DFT results

With r²SCAN, we obtain for BaLa2In2O7 (P42/mnm) an energy separation ΔE to the next valence band of 0.00 eV.

With r²SCAN, we obtain for PbSeO3 (lead selenite) (No. 14) an energy separation ΔE to the next valence band of 0.00 eV.

With r2SCAN+rVV10, we obtain for RbK2In3Br6 (No. 12) an energy separation ΔE to the next valence band of 0.07 eV.

With r²SCAN, we obtain for Ba3Co(CN)3 (No. 176) an energy separation ΔE to the next valence band of 0.00 eV.

Calculations on Cu2MgI4 (No. 111) with r2SCAN+rVV10 yield an energy separation ΔE to the next valence band of 0.00 eV.

Calculations on RbKAs2S4 (No. 5) with r2SCAN+rVV10 yield an energy separation ΔE to the next valence band of 0.22 eV.

With r²SCAN, we obtain for Na2ErYS4 (No. 10) an energy separation ΔE to the next valence band of 0.00 eV.

With r2SCAN+rVV10, we obtain for C16H14ClNO (No. 4) an energy separation ΔE to the next valence band of 0.00 eV.

Calculations on Cs3TlCl6 (No. 14) with r2SCAN+rVV10 yield an energy separation ΔE to the next valence band of 0.00 eV.

Calculations on PdGeS3 (No. 12) with r2SCAN+rVV10 yield an energy separation ΔE to the next valence band of 0.11 eV.

Calculations on Rb3LiS2 (Ibam) with r2SCAN+rVV10 yield an energy separation ΔE to the next valence band of 0.00 eV.

With r2SCAN+rVV10, we obtain for β-selenium(IV) oxide an energy separation ΔE to the next valence band of 0.17 eV.